Calculated properties

When an atomic iodine adsorbate layer on the Sc/Si-terminated ScSi(010) slab (bulk cell with c < a < b) (1.16 nm² cell) is calculated with harmonic free energies on r²SCAN+rVV10//rev-vdW-DF2 (remark: not checked against measurements; rough, and ignores reactions), the equilibrium coverage (200 °C, under 10 Pa of I2) is 6.9 per nm², the equilibrium coverage (300 °C, under 10 Pa of I2) is 6.9 per nm² and the equilibrium coverage (400 °C, under 10 Pa of I2) is 6.9 per nm².

When Si-terminated Mo5Si3(110) with an adlayer of NO (1.01 nm² cell) is calculated with harmonic free energies on optB88-vdW//rev-vdW-DF2 (remark: not checked against measurements; rough, and ignores reactions), the equilibrium coverage (400 °C, under 10 Pa of NO) is 4.0 per nm².

We ran harmonic free energies on optB88-vdW//rev-vdW-DF2 on H adlayer on the Pt(111) surface (1.29 nm² cell) (remark: rough, and ignores reactions) and found that its equilibrium coverage (200 °C, under 10 Pa of H2) is 0.0 per nm², its equilibrium coverage (300 °C, under 10 Pa of H2) is 0.0 per nm² and its equilibrium coverage (400 °C, under 10 Pa of H2) is 0.0 per nm².

We ran harmonic free energies on RPBE//rev-vdW-DF2 on O adlayer on the Ru(0001) surface (1.02 nm² cell) (remark: rough, and ignores reactions; a lower bound, as no denser layer was counted) and found that its equilibrium coverage (200 °C, under 10 Pa of O2) is 15.7 per nm².